Crystal, System, Method, Remark, "Outward kinetic energy of escaped nitrogen (estimated, 10.76 eV recoil) [eV]", "Outward kinetic energy of escaped nitrogen (estimated, 12.25 eV recoil) [eV]", "Outward kinetic energy of escaped nitrogen (estimated, 16.72 eV recoil) [eV]"
rearranged form of bare β-Si3N4(0001), "recoil ejection of N from the surface, kick 50° from the outward normal at a random open azimuth to the N atom, which has 2 N-Si bonds to the surface and is outermost, 1.50 nm² cell at 0 K", r2SCAN molecular dynamics, not checked against measurements, 0.12, 0.78, 2.77